DFT results

With PBEsol, we obtain for Cr3Ge (Pm-3n) an atomic volume of 11.6 Å^3/atom.
Calculations on Si1 Ta1 Ti1 (P4/nbm) ((2+2) SL) with PET-MAD-S 1.6 (machine-learned potential) yield a VRH shear modulus G of 97.35 GPa, an E$_{VRH}$ of 240.3 GPa, a Hill-averaged Poisson ratio of 0.234, a longitudinal sound velocity v$_l$ (polycrystalline) of 5.574 km/s, a transverse acoustic velocity v$_T$ in polycrystalline form of 3.284 km/s and a Debye characteristic temperature from elastic data of 432.2 K.
With rSCAN, we obtain for As4 Be1 Ge2 Hg1 (I-4) a calculated band gap E$_g$ of 0.45 eV.
Calculations on MoWIrPt5 (Amm2) (1 + 1 superlattice) with r2SCAN yield a mass per unit volume of 19.79 g/cm^3, a nearest-neighbor distance averaged over all atoms of 2.702 Å, an a-axis lattice constant of 4.591 Å, a length of lattice vector b of 5.500 Å, a lattice constant c of 9.621 Å and a mean bond length at the Mo site for 12-fold coordination of 2.769 Å.
With PBEsol, we obtain for Ag1 Al2 Cu1 O4 (R-3m) ((1+1) SL) a m$_e$* of 0.72 mₑ.
With SG4, we obtain for Ba1 Mg2 Sb2 (I4/mmm) an E$_f$ of -0.73 eV atom⁻¹.
With PET-OMat-S (machine-learned potential), we obtain for CoPdGe2 (Pmc21) (1 + 1 superlattice) a Debye characteristic temperature from elastic data of 338.8 K.
With optB88-vdW, we obtain for Pt1 Se4 Ta1 (P-3m1) ((1+1) SL) a calculated band gap E$_g$ of 0.00 eV.
With r2SCAN, we obtain for KGaOTe (Pmm2) an atomic volume of 25.7 Å^3/atom.
Calculations on Mn2 Nb5 Ta5 (Pmmm) ((1+1) SL) with SevenNet-l3i5 (machine-learned potential) yield a VRH shear modulus G of 28.95 GPa, an E$_{VRH}$ of 82.68 GPa, a Hill-averaged Poisson ratio of 0.428, a longitudinal sound velocity v$_l$ (polycrystalline) of 4.393 km/s, a transverse acoustic velocity v$_T$ in polycrystalline form of 1.560 km/s and a Debye characteristic temperature from elastic data of 204.4 K.
With HSE06, we obtain for Ge4 Mo1 V1 (Cmme) ((2+2) SL) a near-Fermi-level density of states (DOS, window half-width ≈ 0.4 eV) of 0.294 states/eV per atom.
With GLLB-SC, we obtain for zinc-blende GeC (F-43m) a calculated band gap E$_g$ of 2.66 eV.
Calculations on Bi1 Cd2 Cs1 Rb1 Sb1 (Pma2) ((2+2) SL) with PET-OMat-S (machine-learned potential) yield a VRH shear modulus G of 9.15 GPa, an E$_{VRH}$ of 23.16 GPa, a Hill-averaged Poisson ratio of 0.266, a longitudinal sound velocity v$_l$ (polycrystalline) of 2.260 km/s, a transverse acoustic velocity v$_T$ in polycrystalline form of 1.277 km/s and a Debye characteristic temperature from elastic data of 125.6 K.
Calculations on Sc4Ru2LiCu (P4/mmm) (1 + 1 superlattice) with PET-OMat-S (machine-learned potential) yield an atomic volume of 17.2 Å^3/atom.
Calculations on Al1 Co4 Fe2 Ga1 (P4/nmm) ((2+2) SL) with PBEsol+SOC yield a magnetic moment of 1.24 μB/atom.
With PBEsol, we obtain for Au1 Ga2 In1 La1 (Imm2) an atomic volume of 21.6 Å^3/atom.
With HSE06, we obtain for MoP2 (Cmc21) a near-Fermi-level density of states (DOS, window half-width ≈ 0.4 eV) of 0.122 states/eV per atom.
Calculations on Ge4 Ta2 Ti1 V4 Zr1 (Pmm2) ((1+1) SL) with PET-OMat-S (machine-learned potential) yield a VRH shear modulus G of 68.65 GPa, an E$_{VRH}$ of 181.2 GPa, a Hill-averaged Poisson ratio of 0.320, a longitudinal sound velocity v$_l$ (polycrystalline) of 5.443 km/s, a transverse acoustic velocity v$_T$ in polycrystalline form of 2.801 km/s and a Debye characteristic temperature from elastic data of 372.6 K.
With r2SCAN, we obtain for Ce1 O4 Sn1 (R-3m) ((1+1) SL) an atomic volume of 12.2 Å^3/atom.
With r2SCAN, we obtain for CuAl2-type dimolybdenum boride an E$_f$ of -0.33 eV atom⁻¹. When Mo2B (I4/mcm) is measured, the formation enthalpy is -25.5 kcal/mol, or -0.369 eV/atom (298 K).
With MACE-MPA-0 (machine-learned potential), we obtain for CoSi (cobalt monosilicide) (Pnma) an atomic volume of 11.6 Å^3/atom.
With PBEsol, we obtain for MoWPt4Co2 (C2/m) (2 + 2 superlattice) a near-Fermi-level density of states (DOS, window half-width ≈ 0.4 eV) of 0.967 states/eV per atom, a DOS spin polarization near E$_F$ of -15.09 % and a largest local magnetic moment (spin contribution) of 0.745 μ_B.
With LDA (VWN), we obtain for PdCuTe4 (P2/m) a near-Fermi-level density of states (DOS, window half-width ≈ 0.4 eV) of 0.526 states/eV per atom.
Calculations on Au1 Sn1 (P6/mmm) ((2+2) SL) with r2SCAN yield a near-Fermi-level density of states (DOS, window half-width ≈ 0.4 eV) of 0.470 states/eV per atom.
Calculations on Ca2CdZnSe4 (Pmm2) with PBEsol yield a hole effective mass m$_h$* harmonically averaged over directions of 1.350 mₑ.
Calculations on Fe3 Ni1 Pd2 Pt2 (I4mm) ((1+1) SL) with MACE-MPA-0 (machine-learned potential) yield a VRH shear modulus G of 78.19 GPa, an E$_{VRH}$ of 205.3 GPa, a highest Gamma-point phonon wavenumber of the calculated cell of 234.8 cm-1, a Hill-averaged Poisson ratio of 0.313, a longitudinal sound velocity v$_l$ (polycrystalline) of 4.816 km/s and a transverse acoustic velocity v$_T$ in polycrystalline form of 2.513 km/s.
With r2SCAN, we obtain for TaNiPt (C2/m) (2 + 2 superlattice) a mass per unit volume of 16.30 g/cm^3, a nearest-neighbor distance averaged over all atoms of 2.584 Å, an a-axis lattice constant of 4.695 Å, a length of lattice vector b of 8.242 Å, a lattice constant c of 9.155 Å and a conventional unit-cell parameter β of 90.29 deg.
With HSE06, we obtain for MgZrNi4 (F-43m) a near-Fermi-level density of states (DOS, window half-width ≈ 0.4 eV) of 0.439 states/eV per atom.
Calculations on Co5 Pd1 (P-6m2) with PBEsol yield an E$_f$ of 0.07 eV atom⁻¹.
Calculations on Au2 Li2 Ni1 (P4/mmm) ((1+1) SL) with PBEsol (remark: doubtful: the average over energy may be far from the value at the Fermi level itself, and can even change the other way) yield a near-Fermi-level density of states (DOS, window half-width ≈ 0.4 eV) of 0.565 states/eV per atom.
With r2SCAN+rVV10, we obtain for Co2 Ir1 Mo4 Rh1 (P4/mmm) ((1+1) SL) a near-Fermi-level density of states (DOS, window half-width ≈ 0.4 eV) of 0.615 states/eV per atom.
Calculations on Ag1 Cu2 (Cmcm) with PBEsol yield an E$_f$ of 0.08 eV atom⁻¹.